Formula  Space group  System  Method  Remark  Result
ScInN2  P3m1  at 5 GPa  GW (G0W0@PBE)  -  calculated E_gap 2.31 eV
GaAl5P6  Cm  -  GLLB-SC  doubtful  electron band mass 0.34 m0
Ti3S2Se4  P-3m1  -  PBE+D3(BJ)  -  cell volume per atom 19.7 Å3/atom
ScTaO4  I-4m2  -  DFT (r2SCAN)  -  calculated E_gap 3.15 eV
NaCoGe3O8  Pc  -  PBE+U  -  total magnetic moment per atom 0.31 Bohr magnetons per atom
Fe3NiO4  Pmmm  (001) in-plane biaxial strain of -2%  DFT (LDA)  -  largest atomic spin magnetic moment 3.619 Bohr magnetons
soda niter (NaNO3)  -  +0.75% [0001]/[11-20] shear strain  DFT-PBEsol  -  mean nearest-neighbor separation 1.485 Å; smallest first-neighbour distance of sodium 2.395 Å; distance from sodium to the furthest atom in its first coordination sphere 2.410 Å
Zn2SSe  P3m1  -3% biaxial strain in the (0001) plane  HSE06@PBE  -  calculated Eg (direct) 2.498 eV
PtOS  P4/nmm  -  DFT-PBE  -  DOS near EF (about ±0.2 eV) 0.520 states/eV per atom
Ta3VC4  P21/m  +1% biaxial strain in the (001) plane  DFT-PBE  -  calculated E_gap 0.00 eV
10H-ZnS  P63mc  (10-10) in-plane biaxial strain of +1.5%  PET-OMat-S (machine-learned potential)  -  strain energy Es 3.585 meV atom⁻¹; avg. in-plane stress (+ = tension) 1.896 GPa
Hf2ZrTiO8  Amm2  -  DFT-PBE  doubtful  hole effective mass mh* harmonically averaged over directions 1.634 m0
AlB5N6  P-62m  -  PBEsol+D3(BJ)  doubtful: it includes the strain energy of another functional's geometry  ΔEf -1.16 eV atom⁻¹
MnPt2Ni9  Cmmm  -  DFT-PBE  -  ΔEf -0.08 eV atom⁻¹
ordered In0.5Al0.5P0.5As0.5  Pmm2  at 2 GPa  HSE06@PBE  -  calculated Eg (direct) 1.774 eV
CoRhAl4  R-3m  -  PET-OMat-S (machine-learned potential)  -  elastic modulus C44 31.52 GPa; ν_VRH 0.368; longitudinal acoustic velocity (polycrystalline average) 5.901 km s⁻¹; polycrystalline transverse sound velocity 2.696 km s⁻¹; θD from elastic constants 359.0 K
ordered In0.5Ga0.5P  P3m1  -  DFT-PBE  -  θD from elastic constants 340.9 K
MoRuSi  F-43m  -  DFT (LDA)  -  ΔEf -0.24 eV atom⁻¹
Cd3MnAs2I2  P3m1  +2% [1-100] uniaxial strain, lateral dimensions fixed  DFT-PBE  doubtful  DOS near EF (about ±0.2 eV) 0.056 states/eV per atom; degree of spin polarisation around EF -30.58 %
VNbO4  I-4m2  (100) in-plane biaxial strain of +1%  DFT (LDA)  -  cell volume per atom 11.7 Å3/atom
WS2  -  sheet  DFT-PBE  -  calculated E_gap 1.82 eV
Li6SbBi  R-3m  -  DFT-PBEsol  -  wavenumber of the lowest-lying optical phonon at the Brillouin zone centre (negative if imaginary) 57.54 cm⁻¹
InGaTe3  Cm  -  DFT-PBE  doubtful: the gap is so narrow that the bands may be inverted  electron band mass 0.45 m0
NiAsSe  P213  at 16 GPa  DFT (LDA)  -  DOS near EF (about ±0.4 eV) 0.447 states/eV per atom
CsAuSe  Cmcm  -  DFT-PBE  without LO-TO splitting  highest optical phonon frequency at Γ 222 cm⁻¹
ordered Si0.5Ge0.5  R-3m  uniaxial [11-20] strain of -1%  DFT-PBE  -  strain energy Es 1.003 meV atom⁻¹; uniaxial stress (+ tensile, − compressive) -1.414 GPa
PbO  -  freestanding sheet, uniaxially strained in-plane by +6%, normal to a shortest lattice vector  DFT (r2SCAN)  -  calculated E_gap 2.99 eV
FeNiB2  Amm2  -  DFT-PBEsol  -  total magnetic moment per atom 0.28 Bohr magnetons per atom
CoWP  Pnma  +0.5% biaxial strain in the (001) plane  SevenNet-l3i5 (machine-learned potential)  -  strain energy Es 0.554 meV atom⁻¹; avg. in-plane stress (+ = tension) 1.437 GPa
Al6N5P  P-6m2  -  PET-OMat-S+D3(BJ) (machine-learned potential)  -  wavenumber of the lowest-lying optical phonon at the Brillouin zone centre (negative if imaginary) -472.8 cm⁻¹
trigonal Te  P3121  -  hybrid DFT (HSE06)  doubtful: it includes the strain energy of another functional's geometry  ΔE (vs. P3221 phase) 0.01 meV atom⁻¹
ordered Ge0.125Si0.875  P-43m  (001) in-plane biaxial strain of -3.6%  Tersoff (force field)  -  wavenumber of the lowest-lying optical phonon at the Brillouin zone centre (negative if imaginary) 189.1 cm⁻¹